Simulation summary

At the r2SCAN level, Pt₂TlSe₃ in #164 shows a nearest neighbours (Pt–Se) of 2.48 Å and a nearest neighbours (Tl–Pt) of 2.99 Å.
At the r2SCAN+rVV10 level, CdCN₃H₆Br₃ in #15 shows a nearest neighbours (N–H) of 1.01 Å, a nearest neighbours (C–N) of 1.33 Å, a nearest neighbours (H–Br) of 2.49 Å and a nearest neighbours (Cd–Br) of 2.59 Å.
According to r2SCAN, CdPd3O4 in Pm-3n has a nearest neighbours (Pd–O) of 2.04 Å and a nearest neighbours (Cd–O) of 2.49 Å.
According to r2SCAN+U, epsilon-TiO has a nearest neighbours (Ti–O) of 1.96 Å.
At the r2SCAN level, CuNaO in #139 shows a nearest neighbours (Cu–O) of 1.82 Å and a nearest neighbours (Na–O) of 2.35 Å.
At the r2SCAN level, hexagonal BiPO₄ in #152 shows a nearest neighbours (P–O) of 1.54 Å and a nearest neighbours (Bi–O) of 2.22 Å.
According to r2SCAN, RuMg₂LiH₇ in #194 has a nearest neighbours (Ru–H) of 1.68 Å, a nearest neighbours (Mg–H) of 1.85 Å and a nearest neighbours (Li–H) of 2.12 Å.
At the r2SCAN level, Ir₂Ba₅O₁₀ in #20 shows a nearest neighbours (Ir–O) of 1.91 Å and a nearest neighbours (Ba–O) of 2.48 Å.
According to r2SCAN+U, Zn2Fe3CrO8 in R-3m has a nearest neighbours (Zn–O) of 1.96 Å, a nearest neighbours (Cr–O) of 2.00 Å and a nearest neighbours (Fe–O) of 2.02 Å.
At the r2SCAN level, FeDy₂C₄ in #72 shows a nearest neighbours (C–C) of 1.37 Å, a nearest neighbours (Fe–C) of 1.91 Å and a nearest neighbours (Dy–C) of 2.39 Å.
At the r2SCAN+U level, Mn(SeO3)2 in P21/c shows a nearest neighbours (Se–O) of 1.71 Å and a nearest neighbours (Mn–O) of 1.89 Å.
According to r2SCAN, Ti3WN4 in Pm-3m has a nearest neighbours (Ti–N) of 2.13 Å and a nearest neighbours (W–N) of 2.13 Å.
At the r2SCAN level, OsZnSrO₅ in #2 shows a nearest neighbours (Os–O) of 1.87 Å, a nearest neighbours (Zn–O) of 1.90 Å and a nearest neighbours (Sr–O) of 2.48 Å.
At the r2SCAN level, Bi₂NiTi₆ in #189 shows a nearest neighbours (Ti–Ni) of 2.45 Å and a nearest neighbours (Ti–Bi) of 2.91 Å.
At the r2SCAN level, ThNCl in #129 shows a nearest neighbours (Th–N) of 2.35 Å and a nearest neighbours (Th–Cl) of 3.21 Å.
At the r2SCAN level, RuBi₁₂O₂₀ in #197 shows a nearest neighbours (Ru–O) of 1.88 Å and a nearest neighbours (Bi–O) of 2.08 Å.
According to r2SCAN+U, TaMnCa₂O₆ in #11 has a nearest neighbours (Mn–O) of 1.95 Å, a nearest neighbours (Ta–O) of 1.96 Å and a nearest neighbours (Ca–O) of 2.33 Å.
At the r2SCAN+rVV10 level, tetragonal SnPbF₄ shows a nearest neighbours (Sn–F) of 2.09 Å and a nearest neighbours (Pb–F) of 2.49 Å.
According to r2SCAN+rVV10, Nd₂BC in #12 has a nearest neighbours (B–C) of 1.49 Å and a nearest neighbours (Nd–C) of 2.45 Å.
At the r2SCAN level, TaSnO₃ in #5 shows a nearest neighbours (Ta–O) of 1.92 Å and a nearest neighbours (Sn–O) of 2.29 Å.
At the r2SCAN+rVV10 level, Ba₄Se₃S in #166 shows a nearest neighbours (Ba–S) of 3.22 Å and a nearest neighbours (Ba–Se) of 3.29 Å.
At the r2SCAN level, Ti₂MgO₅ in #36 shows a nearest neighbours (Ti–O) of 1.86 Å and a nearest neighbours (Mg–O) of 1.96 Å.
According to r2SCAN+U, WNaO₃ in #221 has a nearest neighbours (W–O) of 1.94 Å and a nearest neighbours (Na–O) of 2.75 Å.
According to r2SCAN, arsenopyrite-type FeAsSe has a nearest neighbours (Fe–Se) of 2.30 Å and a nearest neighbours (Fe–As) of 2.39 Å.